First-principles data

compound & space group & case & theory & result \\
\hline
monoclinic lanthanum yttrium oxide LaYO$_{3}$ & P2$_{1}$/m, #11 & - & GGA-PBE & volume 15 Å³/atom \\
trigonal TaInPI & P3m1, #156 & two-dimensional structure, 3L & rev-vdW-DF2 & mean distance to the nearest neighbour 2.619 Å; height between the outermost atoms 25.87 Å; mean spacing of the layers 9.879 Å \\